Simulation summary

* hexagonal PtCaAs [P-6m2, no. 187]: r²SCAN out-of-plane (c-axis) ρλ product 24.78 10⁻¹⁶ Ω m²
* tetragonal KCsSe [P4_2/mmc, no. 131]: SG4 calculated minimum vertical band gap 1.920 eV